BiSb3SeTe5 (space group Cm), +1.6% biaxial strain in the (010) plane by SevenNet-0+D3(BJ) (machine-learned potential) → volume 32 A^3/atom